Simulation summary

compound  case  functional  remark  hydrogen/deuterium rate ratio of the back reaction at 125 °C  hydrogen/deuterium rate ratio of the back reaction at 400 °C
near-interface Ga dangling bond backed by three N, SiO2 on the polar faces of Al0.25Ga0.75N  0.6 Å into the Al0.25Ga0.75N from interface 1, the metal face, (0001), of Al0.25Ga0.75N against SiO2, total charge 0, reaction: among the atoms of Ga-H + H′2, a step that breaks Ga-H and H-H and forms Ga-O and H-H  r2SCAN + harmonic transition-state theory  one path at one site in one model; a more direct path may be much lower; the H2 is bound to the site; the products have a lower arrangement; only H's modes are counted; no tunnelling; not checked against measurements  2.0  1.9
a regular Si-O bond near the interface of HfO2/SiO2 on Si(110)  1.0 Å into the amorphous SiO2 from interface 1, the upper (110) face of Si against SiO2, total charge 0, reaction: among the atoms of Si-O + H2, a step that breaks H-H and forms O-H and Si-H  r2SCAN + harmonic transition-state theory  one path at one site in one model; a more direct path may be much lower; may include a change elsewhere in the stack; only H's modes are counted, with one too many at the saddle; no tunnelling; not checked against measurements  1.5  1.2
an In dangling bond (backed by two As and one O) near the interface of HfO2 on In-terminated InAs(001)  0.3 Å into the InAs from interface 1, the upper cation-terminated (001) face of InAs against HfO2, total charge 0, reaction: In• + NH3 → In-NH2 + H  r2SCAN + harmonic transition-state theory  one path at one site in one model; the released atom ends up bonded, not free; only H's modes are counted, with one too many at the saddle; no tunnelling; not checked against measurements  1.3  1.1
Si•(Si₂Ge) dangling bond near the SiO2/Si0.5Ge0.5(001) interface with the Si0.5Ge0.5 held to the Si in-plane lattice  0.8 Å into the Si0.5Ge0.5 from interface 2, total charge 0, reaction: Si-H + HF → Si-F + H2  r2SCAN + harmonic transition-state theory  one path at one site in one model; only H's modes are counted; no tunnelling; not checked against measurements  2.2  2.0
O vacancy near the amorphous Al2O3/amorphous SiO2 interface  2.1 Å into the amorphous Al2O3 from interface 1, total charge +2, reaction: H in the O vacancy + H on a nearby anion → the vacancy + H2  r2SCAN + harmonic transition-state theory  one path at one site in one model; an end point may not be fully relaxed; may include a change elsewhere in the stack; only H's modes are counted; no tunnelling; not checked against measurements  2.1  2.0